Calculated properties

According to HSE06, ErAgTe<sub>2</sub> in P-42<sub>1</sub>m has a volume per atom of 29.2 Å³/atom.
According to RPBE, a (1 1 1)-oriented PdGaSn surface in F-43m (remark: relaxed again to a volume 8% larger than its try's) has a hydrogen adsorption energy calculated with the RPBE functional of 0.18 eV, a ΔE_OH* (RPBE) of 0.03 eV and a RPBE adsorption energy of H relative to that of OH of 0.14 eV.
At the r2SCANh level, BaZnAsF in P4/nmm shows a calculated E<sub>g</sub>^dir of 1.09 eV, a D<sub>calc</sub> of 5.75 g/cm3 and an E<sub>compound</sub> − E<sub>competing</sub> phases of -28 meV atom⁻¹.
According to r2SCAN, a (1 0 -4)-oriented BaZnAs<sub>2</sub>O<sub>7</sub> surface in P2<sub>1</sub>/c has a surface energy γ of 0.67 J m-2.